Calculations on LiTl2GaF6 (P-3m1) with DFT (r2SCAN) yield a ΔH_f of -2.6 eV/atom.